First-principles data

amorphous SiO2 with 4.1 OH per 100 Å² of surface, reaction O-H* + Ru(tmm)(CO)3 → O-Ru(CO)3(tmm·H)* (Ru(tmm)(CO)3 = tricarbonyl(trimethylenemethane)ruthenium) at a full inhibitor layer of trimethoxy(propyl)silane (bound by Si(nPr)(OMe)3 + H* → SiC5H13O2* + CH4O; 2.8 per nm²), surface cell area 1.45 nm², p = 10 Pa by transition-state theory on optB88-vdW//r2SCAN+rVV10 (remark: not checked against measurements; an upper limit; from a constrained structure, not a true saddle; one patch of a glass that a learned potential made; the slab has a lower form; the true top may be higher; with estimated vibrations) => log10 of the rate constant from the adsorbed state in s⁻¹ at 250 °C -8.5
amorphous Al2O3 with 7.2 OH per nm², reaction O-H* + MoO2Cl2 → O-MoO2Cl* + HCl at a full inhibitor layer of hexanethiol (bound by HexSH + OH* → C6H13S* + H2O; 4.5 per nm²), less one molecule per cell,, 1.11 nm² cell, gas at 10 Pa by transition-state theory on optB88-vdW//r2SCAN+rVV10 (remark: not checked against measurements; from a constrained structure, not a true saddle; one patch of a glass that a learned potential made; the slab has a lower form; with estimated vibrations) => log10 of the rate constant from the adsorbed state in s⁻¹ at 400 °C 4.7
a-Si3N4 surface bearing 4.3 NH2 groups and 4.3 NH groups per nm², reaction N-H* + HfCl4 → N-HfCl3* + HCl at a full inhibitor layer of benzoic acid (bound by PhCOOH + NH2* → C7H5O2* + NH3; 4.3 per nm²), surface cell area 1.16 nm², p = 10 Pa by transition-state theory on ωB97M-V//r2SCAN+rVV10 (remark: not checked against measurements; from a constrained structure, not a true saddle; its edge-sharing tetrahedra may be unusually reactive; one patch of a glass that a learned potential made; the slab has a lower form; with estimated vibrations) => log10 of the rate constant from the adsorbed state in s⁻¹ at 250 °C -17.2
amorphous HfO2 with 6.7 OH per 100 Å² of surface, reaction O-[C4H12NSi]* + Hf(NMe2)4 → O-Hf(NMe2)3* + [C4H12NSi]NMe2 (Hf(NMe2)4 = tetrakis(dimethylamido)hafnium) at a full inhibitor layer of bis(dimethylamino)dimethylsilane (bound by SiMe2(NMe2)2 + H* → SiC4H12N* + C2H7N; 1.7 per nm²), surface cell area 1.19 nm², p = 10 Pa by transition-state theory on optB88-vdW//r2SCAN+rVV10 (remark: not checked against measurements; a higher saddle may lie on the way; an unconfirmed saddle; one patch of a glass that a learned potential made; other bonds change too; with estimated vibrations) => log10 of the rate constant from the adsorbed state in s⁻¹ at 250 °C -10.6
bare ruthenium(0001), reaction [C5H6O2]H* + RuCpEt(CO)2 → [C5H6O2]Ru(C5H5)(CO)2* + C2H6 (RuCpEt(CO)2 = dicarbonyl(cyclopentadienyl)(ethyl)ruthenium) at a full inhibitor layer of acetylacetone (enol) (bound by Hacac → C5H7O2* + ½ H2; 2.5 per nm²), surface cell area 1.57 nm², p = 10 Pa by transition-state theory on rev-vdW-DF2//r2SCAN+rVV10 (remark: not checked against measurements; an upper limit; with estimated vibrations) => log10 of the rate constant from the adsorbed state in s⁻¹ at 250 °C -7.6
W(110), with half a layer of O in threefold hollows (2×1), reaction aniline → C6H6N* + H* (by C-H scission, with the H going to the surface's O), 1.13 nm² cell, gas at 10 Pa by transition-state theory on optB88-vdW//r2SCAN+rVV10 (remark: r2SCAN+rVV10 missed its lab check on sticking probabilities; with estimated vibrations) => log10 of the rate constant from the adsorbed state in s⁻¹ at 250 °C 1.4